Simulation summary

At the HSE06 level, BaGd7Sc7HfO16 (Cm) shows a calculated band gap of 0.57 eV.
According to r2SCAN, monoclinic TiCd2GeO6 (P21/c, No. 14) has a volume of 10.6 Å³ per atom.
According to r2SCAN+U+rVV10, rhombohedral CrCoO4 (R-3, No. 148) has a formation energy of -1.44 eV per atom.
At the r2SCAN level, monoclinic Ca2As2O7 (C2/c, No. 15) shows a hole self-trapping energy of 1.13 eV, a depth of the self-trapped hole's level of 2.77 eV and a depth of the level of a hole self-trapped on O of 2.77 eV.
At the HSE06 level, KNaAl2Te2S2 (P-1) shows a calculated band gap of 3.21 eV.
According to r2SCAN, the monoclinic IrCoP4 (001) surface (P21, No. 4) (spin polarization neglected) (remark: may be polar) has a surface energy of 1.45 J/m².
According to r2SCAN, the (130) surface of HfTi2N3 (Immm) (slab: large) has an adsorption energy of H by r2SCAN of -0.40 eV.
According to r2SCAN+rVV10, tetragonal Cd4Nd4Ba4OF (I-4, No. 82) has a volume of 32.7 Å³ per atom.
At the r2SCAN level, the (010) surface of CoNi2N (Cmmm) (slab: large) shows an adsorption energy of O by r2SCAN of 1.38 eV.
At the r2SCAN, with faces that a learned potential relaxed and DFT didn't level, rhombohedral V4Mg2B9 (R-3m, No. 166) shows a formation energy of a 5 nm particle, from slabs that a learned potential relaxed and DFT didn't of -0.488 eV per atom.
According to r2SCAN+rVV10, hexagonal Ta3SeI4Br3 (P63mc, No. 186) has a net magnetic moment of 0.00 μB per atom.
According to G₀W₀@r2SCAN, trigonal BaNa2O2 (P-3m1, No. 164) has a calculated band gap by G0W0 of 5.01 eV.
According to the study of a defect (r2SCAN+rVV10, against HSE06's band edges, with one trapped carrier's self-interaction removed), the P_S defect in monoclinic Al5Ag3S9 (Cc, No. 9) has a defect's formation energy in mid-gap, under the growth that favours it of -0.29 eV.
According to r2SCAN, the monoclinic VNb3Ta2Cu7O18 (010) surface (C2/m, No. 12) has a surface energy of 0.76 J/m².
According to r2SCAN+rVV10, orthorhombic Hf2O3Te (Pca21, No. 29) has a shear modulus of 51 GPa and a Young's modulus of 125 GPa.
At the r2SCAN level, the monoclinic AgCu5Ba4 (001) surface (P21/m, No. 11) shows a surface energy of 0.25 J/m².